Relaxed structures from a DFT study of the etch step (*NH)(*O)SiF2 + HF(g) → (*O)SiF3···*NH2 (HF adding across the Si-N back bond, with a neighbouring group of the surface as the proton's relay; once the site has reacted with 1 HF) on amorphous Si2N2O with 1.7 NH2, 3.4 OH and 3.4 NH per nm²

They can include metastable forms, forms that only their symmetry keeps from distorting, and reference structures, such as a clean host or a free molecule. Many lattices were held, and may come from another functional. Learned potentials proposed many of the starting structures, and made any amorphous part.

A slab (3 F, 25 H, 38 N, 17 O and 35 Si atoms), relaxed in r2SCAN+rVV10 with the first 43 atoms held:
118
Lattice="10.922 0 0 0.0679 10.7905 0 0 0 25" pbc="T T F"
H 0.708 9.594 6
H 10.115 7.177 6.79
N 0.896 10.101 6.853
H 7.609 5.787 6.981
H 4.85 7.588 7.139
H 3.106 3.447 7.18
H 0.412 4.178 7.151
H 6.426 8.573 7.28
H 3.903 5.499 7.486
H 7.761 3.693 7.649
O 9.733 1.228 7.785
H 4.053 0.94 7.923
N 7.094 8.241 7.956
Si 10.594 10.637 7.956
N 2.712 3.195 8.079
Si 4.576 6.609 8.206
Si 7.427 6.565 8.23
Si 10.137 7.73 8.165
N 9.49 9.339 8.226
N 7.232 0.273 8.261
Si 1.631 9.395 8.302
H 3.095 9.39 8.338
N 7.762 3.069 8.437
Si 1.142 3.917 8.402
H 6.286 0.528 8.525
Si 8.35 1.501 8.583
N 0.922 7.84 8.628
Si 3.59 1.934 8.909
Si 7.85 9.495 8.861
N 6.018 6.035 9.082
N 8.939 6.819 9.06
N 0.775 10.541 9.269
N 3.588 7.161 9.469
O 0.424 2.97 9.571
N 1.164 5.246 9.554
Si 1.85 6.815 9.665
O 4.874 2.335 9.835
O 2.588 1.441 10.069
Si 8.107 3.356 10.133
N 8.503 1.684 10.305
N 9.365 4.446 10.44
Si 9.002 6.091 10.548
Si 0.161 4.258 10.594
Si 1.465 0.429 10.612
N 7.655 9.664 10.607
Si 6.159 5.462 10.72
N 6.688 3.829 10.952
Si 3.834 7.162 11.189
Si 7.773 0.54 11.257
Si 5.572 2.565 11.285
O 10.332 6.602 11.303
O 2.447 10.01 11.27
N 7.51 6.325 11.359
N 2.102 7.235 11.351
O 4.789 5.872 11.492
N 0.453 1.023 11.904
N 6.274 1.114 11.962
Si 1.802 8.755 12.072
N 0.137 9.086 12.101
O 4.4 8.345 12.154
O 4.588 3.352 12.284
N 0.396 4.01 12.342
Si 7.959 9.217 12.312
N 8.806 10.729 12.535
Si 10.412 7.621 12.579
Si 10.471 10.599 12.696
Si 0.834 2.414 12.878
Si 7.957 6.437 13.002
N 8.81 7.919 12.97
Si 5.908 0.186 13.434
N 2.448 2.275 13.353
N 6.62 9.342 13.39
Si 3.718 3.362 13.618
Si 10.667 5.042 13.715
N 8.913 5.174 13.705
N 0.34 6.698 13.73
N 2.323 8.621 13.721
Si 3.985 8.989 13.652
N 4.283 10.701 13.696
O 3.387 4.863 14.149
N 6.809 6.47 14.243
O 10.912 2.126 14.269
O 10.71 10.444 14.329
Si 3.242 1.135 14.409
O 6.592 0.982 14.702
Si 6.451 8.114 14.686
O 6.786 3.679 14.754
Si 1.401 7.595 14.77
N 4.381 2.393 14.875
Si 7.645 5.053 14.93
N 4.799 8.316 14.982
Si 0.344 0.855 15.232
N 0.313 4.519 15.242
Si 6.016 2.375 15.364
N 2.024 0.626 15.494
H 10.794 8.996 15.531
H 10.891 3.646 15.607
H 4.278 7.73 15.619
Si 3.285 5.283 15.701
H 0.178 5.24 15.944
N 2.389 6.689 15.856
O 0.539 8.404 15.906
O 7.425 8.448 15.963
H 2.289 10.638 16.115
F 4.754 5.499 16.277
H 7.388 9.366 16.25
N 8.147 5.141 16.548
H 9.57 0.936 16.659
O 10.531 0.966 16.673
F 2.753 4.152 16.702
H 8.699 5.948 16.816
H 2.079 6.884 16.806
N 6.229 2.411 17.044
H 7.41 5.008 17.231
H 7.094 2.707 17.468
H 5.651 1.882 17.677
H 1.449 4.646 17.765
F 0.858 5.242 18.176

A slab (3 F, 25 H, 38 N, 17 O and 35 Si atoms), relaxed in r2SCAN+rVV10 with the first 43 atoms held:
118
Lattice="10.922 0 0 0.0679 10.7905 0 0 0 25" pbc="T T F"
H 0.708 9.594 6
H 10.115 7.177 6.79
N 0.896 10.101 6.853
H 7.609 5.787 6.981
H 4.85 7.588 7.139
H 3.106 3.447 7.18
H 0.412 4.178 7.151
H 6.426 8.573 7.28
H 3.903 5.499 7.486
H 7.761 3.693 7.649
O 9.733 1.228 7.785
H 4.053 0.94 7.923
N 7.094 8.241 7.956
Si 10.594 10.637 7.956
N 2.712 3.195 8.079
Si 4.576 6.609 8.206
Si 7.427 6.565 8.23
Si 10.137 7.73 8.165
N 9.49 9.339 8.226
N 7.232 0.273 8.261
Si 1.631 9.395 8.302
H 3.095 9.39 8.338
N 7.762 3.069 8.437
Si 1.142 3.917 8.402
H 6.286 0.528 8.525
Si 8.35 1.501 8.583
N 0.922 7.84 8.628
Si 3.59 1.934 8.909
Si 7.85 9.495 8.861
N 6.018 6.035 9.082
N 8.939 6.819 9.06
N 0.775 10.541 9.269
N 3.588 7.161 9.469
O 0.424 2.97 9.571
N 1.164 5.246 9.554
Si 1.85 6.815 9.665
O 4.874 2.335 9.835
O 2.588 1.441 10.069
Si 8.107 3.356 10.133
N 8.503 1.684 10.305
N 9.365 4.446 10.44
Si 9.002 6.091 10.548
Si 0.161 4.258 10.594
Si 1.458 0.435 10.615
N 7.675 9.664 10.615
Si 6.153 5.455 10.716
N 6.685 3.826 10.957
Si 3.835 7.16 11.185
Si 7.797 0.54 11.274
Si 5.57 2.554 11.29
N 7.503 6.328 11.35
O 10.327 6.606 11.31
N 2.099 7.236 11.348
O 2.444 10.007 11.261
O 4.78 5.859 11.488
N 0.456 1.03 11.901
N 6.285 1.108 11.963
O 4.424 8.345 12.133
Si 1.8 8.76 12.066
N 0.141 9.097 12.153
O 4.575 3.316 12.3
N 0.4 4.009 12.347
Si 7.977 9.224 12.323
Si 10.412 7.629 12.586
N 8.826 10.726 12.553
Si 10.5 10.632 12.783
Si 0.803 2.39 12.914
Si 7.946 6.44 12.986
N 8.809 7.91 12.982
Si 5.906 0.182 13.433
N 2.411 2.305 13.434
N 6.625 9.332 13.395
Si 3.721 3.34 13.649
Si 10.614 5.038 13.626
Si 4.004 8.994 13.626
N 8.884 5.146 13.662
N 0.337 6.658 13.715
N 2.354 8.585 13.697
N 4.28 10.706 13.681
O 10.796 2.166 14.235
O 3.431 4.863 14.176
N 6.809 6.462 14.241
O 10.8 10.542 14.373
Si 3.205 1.104 14.458
O 6.61 0.96 14.699
O 6.76 3.649 14.723
Si 1.404 7.589 14.73
Si 6.451 8.112 14.687
N 4.376 2.374 14.908
Si 7.6 5.023 14.884
N 4.801 8.314 14.967
H 0.131 9.242 15.319
Si 6.013 2.329 15.369
N 0.041 4.588 15.363
N 2.008 0.48 15.464
Si 0.315 1.061 15.465
H 0.382 3.64 15.644
H 4.282 7.781 15.646
H 2.12 10.268 15.612
Si 3.363 5.304 15.724
H 0.687 5.271 15.77
N 2.312 6.618 15.841
O 0.541 8.468 15.787
H 10.059 4.703 15.878
O 7.404 8.394 15.994
F 4.802 5.624 16.307
H 9.65 10.663 16.266
H 7.311 9.274 16.371
F 0.735 2.367 16.463
N 8.227 5.126 16.469
O 10.116 0.599 16.597
F 2.82 4.179 16.689
H 8.315 6.064 16.848
H 2.134 6.952 16.785
N 6.274 2.345 17.052
H 7.786 4.509 17.145
H 7.072 1.855 17.432
H 5.472 2.253 17.659

A slab (3 F, 25 H, 38 N, 17 O and 35 Si atoms), relaxed in r2SCAN+rVV10 with the first 43 atoms held:
118
Lattice="10.922 0 0 0.0679 10.7905 0 0 0 25" pbc="T T F"
H 0.708 9.594 6
H 10.115 7.177 6.79
N 0.896 10.101 6.853
H 7.609 5.787 6.981
H 4.85 7.588 7.139
H 3.106 3.447 7.18
H 0.412 4.178 7.151
H 6.426 8.573 7.28
H 3.903 5.499 7.486
H 7.761 3.693 7.649
O 9.733 1.228 7.785
H 4.053 0.94 7.923
N 7.094 8.241 7.956
Si 10.594 10.637 7.956
N 2.712 3.195 8.079
Si 4.576 6.609 8.206
Si 7.427 6.565 8.23
Si 10.137 7.73 8.165
N 9.49 9.339 8.226
N 7.232 0.273 8.261
Si 1.631 9.395 8.302
H 3.095 9.39 8.338
N 7.762 3.069 8.437
Si 1.142 3.917 8.402
H 6.286 0.528 8.525
Si 8.35 1.501 8.583
N 0.922 7.84 8.628
Si 3.59 1.934 8.909
Si 7.85 9.495 8.861
N 6.018 6.035 9.082
N 8.939 6.819 9.06
N 0.775 10.541 9.269
N 3.588 7.161 9.469
O 0.424 2.97 9.571
N 1.164 5.246 9.554
Si 1.85 6.815 9.665
O 4.874 2.335 9.835
O 2.588 1.441 10.069
Si 8.107 3.356 10.133
N 8.503 1.684 10.305
N 9.365 4.446 10.44
Si 9.002 6.091 10.548
Si 0.161 4.258 10.594
Si 1.467 0.427 10.613
N 7.658 9.67 10.612
Si 6.156 5.46 10.717
N 6.69 3.832 10.952
Si 3.833 7.16 11.189
Si 7.77 0.55 11.269
Si 5.553 2.584 11.302
N 7.506 6.337 11.345
O 10.332 6.591 11.316
N 2.097 7.234 11.347
O 2.443 10.007 11.273
O 4.792 5.876 11.487
N 0.454 1.021 11.913
N 6.279 1.132 11.991
O 4.405 8.348 12.141
Si 1.811 8.751 12.082
N 0.144 9.085 12.137
O 4.575 3.405 12.274
N 0.396 3.996 12.344
Si 7.964 9.218 12.315
N 8.812 10.729 12.54
Si 10.419 7.618 12.593
Si 10.475 10.604 12.717
Si 0.877 2.401 12.875
Si 7.947 6.444 12.982
N 8.815 7.915 12.97
N 2.487 2.282 13.313
N 6.63 9.329 13.397
Si 5.916 0.175 13.453
Si 3.716 3.44 13.638
Si 10.609 5.054 13.601
N 8.889 5.158 13.653
N 0.344 6.65 13.722
N 2.335 8.587 13.717
Si 3.992 8.968 13.652
N 4.298 10.674 13.691
O 3.305 4.866 14.24
N 6.808 6.462 14.225
O 0.062 2.174 14.299
Si 3.287 1.151 14.369
O 10.712 10.496 14.355
O 6.885 3.608 14.714
Si 6.441 8.101 14.683
O 6.616 0.911 14.758
N 4.45 2.381 14.79
Si 1.452 7.521 14.768
Si 7.602 5.046 14.9
N 4.791 8.281 14.984
Si 0.404 0.883 15.255
Si 6.055 2.343 15.341
N 10.892 4.484 15.322
H 10.909 9.04 15.424
N 2.077 0.63 15.464
H 10.322 3.664 15.521
H 4.272 7.587 15.512
H 0.935 4.225 15.595
N 2.378 6.588 15.847
O 0.552 8.373 15.844
H 10.556 5.233 15.935
Si 3.297 5.131 15.992
F 4.932 5.083 16.003
O 7.427 8.391 15.963
H 2.363 10.648 16.086
F 2.388 3.757 16.195
H 7.453 9.309 16.25
N 8.178 5.238 16.486
H 9.645 0.936 16.722
O 10.601 1.032 16.695
H 2.195 6.942 16.783
H 8.164 6.183 16.855
N 6.344 2.352 17.028
H 7.874 4.57 17.183
H 6.131 1.498 17.529
H 5.902 3.121 17.522
F 3.345 5.29 17.648

A slab (3 F, 25 H, 38 N, 17 O and 35 Si atoms), relaxed in r2SCAN+rVV10 with the first 43 atoms held:
118
Lattice="10.922 0 0 0.0679 10.7905 0 0 0 25" pbc="T T F"
H 0.708 9.594 6
H 10.115 7.177 6.79
N 0.896 10.101 6.853
H 7.609 5.787 6.981
H 4.85 7.588 7.139
H 3.106 3.447 7.18
H 0.412 4.178 7.151
H 6.426 8.573 7.28
H 3.903 5.499 7.486
H 7.761 3.693 7.649
O 9.733 1.228 7.785
H 4.053 0.94 7.923
N 7.094 8.241 7.956
Si 10.594 10.637 7.956
N 2.712 3.195 8.079
Si 4.576 6.609 8.206
Si 7.427 6.565 8.23
Si 10.137 7.73 8.165
N 9.49 9.339 8.226
N 7.232 0.273 8.261
Si 1.631 9.395 8.302
H 3.095 9.39 8.338
N 7.762 3.069 8.437
Si 1.142 3.917 8.402
H 6.286 0.528 8.525
Si 8.35 1.501 8.583
N 0.922 7.84 8.628
Si 3.59 1.934 8.909
Si 7.85 9.495 8.861
N 6.018 6.035 9.082
N 8.939 6.819 9.06
N 0.775 10.541 9.269
N 3.588 7.161 9.469
O 0.424 2.97 9.571
N 1.164 5.246 9.554
Si 1.85 6.815 9.665
O 4.874 2.335 9.835
O 2.588 1.441 10.069
Si 8.107 3.356 10.133
N 8.503 1.684 10.305
N 9.365 4.446 10.44
Si 9.002 6.091 10.548
Si 0.161 4.258 10.594
Si 1.465 0.431 10.614
N 7.656 9.671 10.612
Si 6.156 5.459 10.717
N 6.69 3.831 10.952
Si 3.834 7.16 11.188
Si 7.767 0.551 11.268
Si 5.551 2.583 11.304
N 7.506 6.337 11.344
O 10.335 6.599 11.303
N 2.098 7.238 11.346
O 2.446 10.015 11.276
O 4.791 5.875 11.487
N 0.449 1.028 11.912
N 6.277 1.13 11.994
O 4.409 8.347 12.139
Si 1.814 8.756 12.08
N 0.147 9.094 12.128
O 4.57 3.404 12.272
N 0.404 3.999 12.348
Si 7.962 9.218 12.313
N 8.809 10.729 12.54
Si 10.42 7.627 12.576
Si 10.473 10.608 12.713
Si 0.879 2.402 12.88
Si 7.955 6.445 12.978
N 8.818 7.917 12.963
N 2.49 2.268 13.309
N 6.633 9.322 13.401
Si 5.92 0.17 13.457
Si 3.713 3.431 13.638
Si 10.625 5.062 13.61
N 8.903 5.153 13.634
N 0.342 6.668 13.706
N 2.34 8.587 13.716
Si 3.998 8.959 13.652
N 4.304 10.663 13.698
O 3.3 4.854 14.242
N 6.826 6.45 14.233
O 0.073 2.181 14.317
O 10.711 10.501 14.348
Si 3.288 1.14 14.368
O 6.865 3.6 14.664
Si 6.449 8.089 14.687
O 6.623 0.903 14.762
N 4.453 2.367 14.781
Si 1.442 7.532 14.757
Si 7.619 5.013 14.862
N 4.795 8.257 14.98
Si 0.408 0.876 15.26
Si 6.056 2.339 15.326
N 0.038 4.587 15.346
H 10.913 9.055 15.43
N 2.08 0.617 15.463
H 0.378 3.638 15.491
H 4.289 7.549 15.5
H 0.737 5.232 15.748
N 2.314 6.539 15.841
O 0.559 8.386 15.843
H 10.064 4.709 15.877
Si 3.29 5.101 15.999
F 4.929 5.078 16.006
O 7.433 8.381 15.967
H 2.372 10.648 16.099
F 2.446 3.719 16.228
H 7.472 9.3 16.246
N 8.268 5.11 16.442
H 9.656 1.013 16.724
O 10.618 1.004 16.706
H 2.164 6.918 16.774
H 8.308 6.038 16.851
N 6.353 2.39 17.012
H 7.905 4.438 17.11
H 6.209 1.528 17.522
H 5.85 3.127 17.497
F 3.347 5.33 17.65

A slab (3 F, 25 H, 38 N, 17 O and 35 Si atoms), relaxed in r2SCAN+rVV10 with the first 43 atoms held:
118
Lattice="10.922 0 0 0.0679 10.7905 0 0 0 25" pbc="T T F"
H 0.708 9.594 6
H 10.115 7.177 6.79
N 0.896 10.101 6.853
H 7.609 5.787 6.981
H 4.85 7.588 7.139
H 3.106 3.447 7.18
H 0.412 4.178 7.151
H 6.426 8.573 7.28
H 3.903 5.499 7.486
H 7.761 3.693 7.649
O 9.733 1.228 7.785
H 4.053 0.94 7.923
N 7.094 8.241 7.956
Si 10.594 10.637 7.956
N 2.712 3.195 8.079
Si 4.576 6.609 8.206
Si 7.427 6.565 8.23
Si 10.137 7.73 8.165
N 9.49 9.339 8.226
N 7.232 0.273 8.261
Si 1.631 9.395 8.302
H 3.095 9.39 8.338
N 7.762 3.069 8.437
Si 1.142 3.917 8.402
H 6.286 0.528 8.525
Si 8.35 1.501 8.583
N 0.922 7.84 8.628
Si 3.59 1.934 8.909
Si 7.85 9.495 8.861
N 6.018 6.035 9.082
N 8.939 6.819 9.06
N 0.775 10.541 9.269
N 3.588 7.161 9.469
O 0.424 2.97 9.571
N 1.164 5.246 9.554
Si 1.85 6.815 9.665
O 4.874 2.335 9.835
O 2.588 1.441 10.069
Si 8.107 3.356 10.133
N 8.503 1.684 10.305
N 9.365 4.446 10.44
Si 9.002 6.091 10.548
Si 0.161 4.258 10.594
Si 1.473 0.423 10.613
N 7.657 9.672 10.607
Si 6.159 5.458 10.717
N 6.687 3.828 10.95
Si 3.834 7.155 11.188
Si 7.773 0.549 11.268
Si 5.557 2.577 11.304
N 7.506 6.332 11.349
O 10.34 6.618 11.271
O 2.454 9.998 11.266
N 2.101 7.229 11.35
O 4.788 5.867 11.486
N 0.491 1.024 11.927
N 6.275 1.12 11.983
Si 1.809 8.747 12.072
N 0.145 9.095 12.107
O 4.397 8.337 12.155
O 4.594 3.382 12.312
N 0.41 4.009 12.341
Si 7.962 9.215 12.301
Si 10.403 7.629 12.55
N 8.818 10.726 12.536
Si 10.484 10.607 12.713
Si 0.882 2.422 12.888
Si 7.955 6.431 12.99
N 8.808 7.914 12.956
Si 5.906 0.158 13.439
N 2.483 2.361 13.413
N 6.618 9.309 13.371
N 8.912 5.158 13.645
Si 3.792 3.433 13.707
Si 10.64 5.036 13.671
N 0.317 6.687 13.684
N 2.33 8.586 13.726
Si 3.986 8.974 13.652
N 4.275 10.686 13.677
N 6.819 6.432 14.245
O 0.027 2.124 14.274
O 3.557 4.906 14.348
O 10.726 10.45 14.347
Si 3.284 1.157 14.404
O 6.627 0.868 14.739
O 6.939 3.543 14.657
Si 1.377 7.555 14.721
Si 6.459 8.087 14.671
N 4.475 2.346 14.848
Si 7.65 4.988 14.882
N 4.807 8.282 14.96
Si 0.377 0.862 15.246
Si 6.108 2.308 15.345
N 0.188 4.565 15.279
H 0.5 3.62 15.439
N 2.059 0.636 15.485
H 10.915 9.064 15.516
H 1.332 5.571 15.686
N 2.103 6.357 15.802
H 4.363 7.895 15.78
H 10.319 4.736 15.91
O 0.583 8.387 15.885
O 7.433 8.417 15.949
Si 3.66 5.31 15.985
H 7.525 9.356 16.142
H 2.345 10.681 16.138
F 5.169 4.666 16.174
N 8.239 5.125 16.471
O 10.579 0.982 16.69
H 9.631 1.152 16.697
H 1.943 6.741 16.735
F 2.886 4.235 16.89
H 8.262 6.056 16.872
N 6.472 2.255 17.017
F 4.174 6.531 16.972
H 7.899 4.447 17.142
H 6.394 1.351 17.463
H 5.988 2.942 17.582

A slab (3 F, 25 H, 38 N, 17 O and 35 Si atoms), relaxed in r2SCAN+rVV10 with the first 43 atoms held:
118
Lattice="10.922 0 0 0.0679 10.7905 0 0 0 25" pbc="T T F"
H 0.708 9.594 6
H 10.115 7.177 6.79
N 0.896 10.101 6.853
H 7.609 5.787 6.981
H 4.85 7.588 7.139
H 3.106 3.447 7.18
H 0.412 4.178 7.151
H 6.426 8.573 7.28
H 3.903 5.499 7.486
H 7.761 3.693 7.649
O 9.733 1.228 7.785
H 4.053 0.94 7.923
N 7.094 8.241 7.956
Si 10.594 10.637 7.956
N 2.712 3.195 8.079
Si 4.576 6.609 8.206
Si 7.427 6.565 8.23
Si 10.137 7.73 8.165
N 9.49 9.339 8.226
N 7.232 0.273 8.261
Si 1.631 9.395 8.302
H 3.095 9.39 8.338
N 7.762 3.069 8.437
Si 1.142 3.917 8.402
H 6.286 0.528 8.525
Si 8.35 1.501 8.583
N 0.922 7.84 8.628
Si 3.59 1.934 8.909
Si 7.85 9.495 8.861
N 6.018 6.035 9.082
N 8.939 6.819 9.06
N 0.775 10.541 9.269
N 3.588 7.161 9.469
O 0.424 2.97 9.571
N 1.164 5.246 9.554
Si 1.85 6.815 9.665
O 4.874 2.335 9.835
O 2.588 1.441 10.069
Si 8.107 3.356 10.133
N 8.503 1.684 10.305
N 9.365 4.446 10.44
Si 9.002 6.091 10.548
Si 0.161 4.258 10.594
Si 1.465 0.432 10.608
N 7.661 9.664 10.613
Si 6.164 5.466 10.725
N 6.689 3.832 10.952
Si 3.839 7.166 11.185
Si 7.774 0.541 11.262
Si 5.571 2.568 11.286
O 10.337 6.613 11.289
N 2.105 7.239 11.35
O 2.451 10.017 11.268
N 7.512 6.333 11.37
O 4.793 5.878 11.494
N 0.448 1.023 11.897
N 6.273 1.115 11.967
O 4.406 8.358 12.138
Si 1.815 8.761 12.066
N 0.149 9.088 12.122
O 4.572 3.367 12.262
N 0.402 4.007 12.332
Si 7.959 9.214 12.322
N 8.812 10.728 12.539
Si 10.419 7.617 12.573
Si 10.475 10.605 12.695
Si 0.841 2.414 12.863
Si 7.965 6.438 13.019
N 8.823 7.921 12.978
N 2.451 2.257 13.333
Si 5.918 0.182 13.447
N 6.625 9.337 13.405
Si 3.709 3.363 13.6
Si 10.656 5.022 13.705
N 8.912 5.153 13.684
N 0.345 6.678 13.716
N 2.343 8.613 13.711
Si 4.012 8.979 13.651
N 4.293 10.693 13.714
O 3.332 4.848 14.148
O 10.903 2.146 14.25
N 6.865 6.493 14.302
O 10.736 10.476 14.341
Si 3.253 1.14 14.41
O 6.611 0.988 14.696
O 6.721 3.712 14.702
Si 1.436 7.556 14.717
Si 6.472 8.139 14.747
N 4.39 2.402 14.847
Si 7.648 5.034 14.942
N 4.802 8.288 14.978
Si 0.35 0.912 15.245
N 0.329 4.52 15.228
Si 6.031 2.375 15.331
H 0.125 9.23 15.263
N 2.026 0.677 15.511
H 0.034 3.64 15.615
H 4.301 7.646 15.574
Si 3.205 5.208 15.72
O 0.533 8.482 15.776
H 0.196 5.243 15.925
N 2.349 6.657 15.854
O 7.294 8.607 16.062
H 2.247 0.023 16.253
F 4.671 5.436 16.306
H 8.104 8.15 16.338
H 10.396 7.878 16.496
N 8.1 5.028 16.553
H 9.569 0.927 16.678
O 10.529 1.005 16.677
F 2.668 4.08 16.685
H 2.241 7.021 16.795
N 6.381 2.317 17.002
H 8.696 5.723 16.975
F 9.624 7.452 16.97
H 7.958 4.196 17.107
H 6.32 1.408 17.442
H 5.94 3.011 17.592

A slab (3 F, 25 H, 38 N, 17 O and 35 Si atoms), relaxed in r2SCAN+rVV10 with the first 43 atoms held:
118
Lattice="10.922 0 0 0.0679 10.7905 0 0 0 25" pbc="T T F"
H 0.708 9.594 6
H 10.115 7.177 6.79
N 0.896 10.101 6.853
H 7.609 5.787 6.981
H 4.85 7.588 7.139
H 3.106 3.447 7.18
H 0.412 4.178 7.151
H 6.426 8.573 7.28
H 3.903 5.499 7.486
H 7.761 3.693 7.649
O 9.733 1.228 7.785
H 4.053 0.94 7.923
N 7.094 8.241 7.956
Si 10.594 10.637 7.956
N 2.712 3.195 8.079
Si 4.576 6.609 8.206
Si 7.427 6.565 8.23
Si 10.137 7.73 8.165
N 9.49 9.339 8.226
N 7.232 0.273 8.261
Si 1.631 9.395 8.302
H 3.095 9.39 8.338
N 7.762 3.069 8.437
Si 1.142 3.917 8.402
H 6.286 0.528 8.525
Si 8.35 1.501 8.583
N 0.922 7.84 8.628
Si 3.59 1.934 8.909
Si 7.85 9.495 8.861
N 6.018 6.035 9.082
N 8.939 6.819 9.06
N 0.775 10.541 9.269
N 3.588 7.161 9.469
O 0.424 2.97 9.571
N 1.164 5.246 9.554
Si 1.85 6.815 9.665
O 4.874 2.335 9.835
O 2.588 1.441 10.069
Si 8.107 3.356 10.133
N 8.503 1.684 10.305
N 9.365 4.446 10.44
Si 9.002 6.091 10.548
Si 0.161 4.258 10.594
Si 1.466 0.427 10.614
N 7.659 9.664 10.608
Si 6.159 5.461 10.718
N 6.69 3.831 10.952
Si 3.833 7.157 11.191
Si 7.774 0.544 11.261
Si 5.569 2.569 11.284
O 10.325 6.618 11.302
O 2.445 10.004 11.273
N 7.507 6.334 11.355
N 2.102 7.237 11.351
O 4.787 5.866 11.487
N 0.452 1.02 11.904
N 6.27 1.115 11.958
Si 1.8 8.752 12.08
N 0.136 9.086 12.131
O 4.413 8.323 12.178
O 4.578 3.365 12.267
N 0.391 4.006 12.339
Si 7.964 9.216 12.305
N 8.811 10.726 12.536
Si 10.407 7.616 12.593
Si 10.476 10.607 12.711
Si 0.843 2.412 12.875
Si 7.945 6.43 13
N 8.803 7.918 12.989
N 2.455 2.251 13.344
Si 5.908 0.196 13.436
N 6.624 9.348 13.383
Si 3.714 3.353 13.606
Si 10.643 5.028 13.716
N 8.885 5.166 13.7
N 0.335 6.68 13.727
N 2.331 8.603 13.725
Si 3.983 8.992 13.655
N 4.288 10.692 13.711
O 3.336 4.84 14.146
N 6.788 6.489 14.238
O 10.905 2.141 14.257
Si 3.252 1.139 14.445
O 10.713 10.474 14.352
O 6.618 0.983 14.684
Si 6.476 8.144 14.68
O 6.778 3.695 14.813
Si 1.398 7.573 14.769
N 4.405 2.398 14.85
Si 7.615 5.081 14.955
N 4.808 8.353 15.045
N 0.306 4.527 15.24
Si 0.344 0.9 15.257
Si 6.037 2.348 15.374
H 10.969 9.147 15.422
N 2.016 0.678 15.526
H 4.329 7.577 15.496
H 0.065 3.626 15.613
Si 3.2 5.202 15.718
N 2.383 6.665 15.849
H 8.257 8.856 15.827
H 0.133 5.236 15.943
O 0.521 8.418 15.861
O 7.365 8.536 15.998
H 4.667 9.556 16.146
H 2.286 0.098 16.314
F 4.677 5.417 16.296
N 8.077 5.304 16.556
O 10.516 1.026 16.683
H 9.553 1.072 16.685
F 2.662 4.073 16.679
F 4.494 10.312 16.747
H 2.252 7.01 16.795
N 6.36 2.222 17.041
H 8.168 6.226 16.955
H 7.983 4.572 17.243
H 6.082 1.335 17.449
H 6.007 2.971 17.624

A slab (3 F, 25 H, 38 N, 17 O and 35 Si atoms), relaxed in r2SCAN+rVV10 with the first 43 atoms held:
118
Lattice="10.922 0 0 0.0679 10.7905 0 0 0 25" pbc="T T F"
H 0.708 9.594 6
H 10.115 7.177 6.79
N 0.896 10.101 6.853
H 7.609 5.787 6.981
H 4.85 7.588 7.139
H 3.106 3.447 7.18
H 0.412 4.178 7.151
H 6.426 8.573 7.28
H 3.903 5.499 7.486
H 7.761 3.693 7.649
O 9.733 1.228 7.785
H 4.053 0.94 7.923
N 7.094 8.241 7.956
Si 10.594 10.637 7.956
N 2.712 3.195 8.079
Si 4.576 6.609 8.206
Si 7.427 6.565 8.23
Si 10.137 7.73 8.165
N 9.49 9.339 8.226
N 7.232 0.273 8.261
Si 1.631 9.395 8.302
H 3.095 9.39 8.338
N 7.762 3.069 8.437
Si 1.142 3.917 8.402
H 6.286 0.528 8.525
Si 8.35 1.501 8.583
N 0.922 7.84 8.628
Si 3.59 1.934 8.909
Si 7.85 9.495 8.861
N 6.018 6.035 9.082
N 8.939 6.819 9.06
N 0.775 10.541 9.269
N 3.588 7.161 9.469
O 0.424 2.97 9.571
N 1.164 5.246 9.554
Si 1.85 6.815 9.665
O 4.874 2.335 9.835
O 2.588 1.441 10.069
Si 8.107 3.356 10.133
N 8.503 1.684 10.305
N 9.365 4.446 10.44
Si 9.002 6.091 10.548
Si 0.161 4.258 10.594
Si 1.464 0.43 10.612
N 7.656 9.669 10.609
Si 6.162 5.465 10.721
N 6.69 3.833 10.951
Si 3.837 7.163 11.187
Si 7.774 0.544 11.263
Si 5.571 2.573 11.284
O 10.338 6.61 11.289
O 2.451 10.014 11.271
N 7.509 6.332 11.362
N 2.105 7.238 11.351
O 4.792 5.875 11.492
N 0.451 1.018 11.907
N 6.278 1.125 11.974
O 4.404 8.348 12.149
Si 1.812 8.758 12.072
N 0.147 9.087 12.119
O 4.57 3.375 12.253
N 0.394 4.003 12.34
Si 7.961 9.215 12.308
N 8.81 10.727 12.536
Si 10.415 7.617 12.572
Si 10.473 10.598 12.703
Si 0.839 2.411 12.874
Si 7.959 6.435 13.01
N 8.815 7.919 12.963
N 2.454 2.266 13.331
Si 5.916 0.187 13.441
N 6.624 9.344 13.388
Si 3.713 3.37 13.594
Si 10.65 5.03 13.712
N 8.904 5.16 13.683
N 0.339 6.686 13.72
N 2.339 8.612 13.722
Si 4.008 8.978 13.656
N 4.294 10.69 13.697
O 3.336 4.854 14.141
O 10.927 2.121 14.274
N 6.837 6.486 14.276
O 10.708 10.448 14.348
Si 3.262 1.14 14.389
O 6.6 0.961 14.725
O 6.742 3.702 14.714
Si 1.425 7.561 14.734
Si 6.478 8.133 14.703
N 4.4 2.4 14.83
Si 7.64 5.047 14.943
N 4.815 8.304 14.99
Si 0.361 0.861 15.239
N 0.304 4.522 15.237
Si 6.035 2.372 15.341
H 10.891 9.108 15.389
N 2.047 0.625 15.48
H 10.934 3.623 15.58
H 4.313 7.658 15.583
Si 3.207 5.214 15.713
O 0.525 8.435 15.837
N 2.365 6.665 15.856
O 7.47 8.517 15.946
H 0.121 5.22 15.952
H 7.606 9.462 16.078
H 2.328 10.62 16.075
F 4.68 5.417 16.294
O 10.483 0.91 16.648
N 8.073 5.117 16.557
F 2.665 4.084 16.677
H 2.111 6.905 16.81
H 10.732 7.51 16.817
H 8.685 5.826 16.94
N 6.345 2.345 17.016
H 8.02 4.278 17.117
H 0.041 1.219 17.419
F 10.457 6.778 17.396
H 6.32 1.458 17.496
H 5.91 3.061 17.582
